First-principles data

At the DFT-r2SCAN level, rhombohedral ordered PdIn0.25Al0.75 [R3] shows a quadrupole coupling size (Al) of 7.06 MHz and a highest NQR line (Al) of 2.09 MHz. At the DFT-HSE06 level, Na2CuRhO4 [P2/m] shows a calculated least direct gap of 0.45 eV.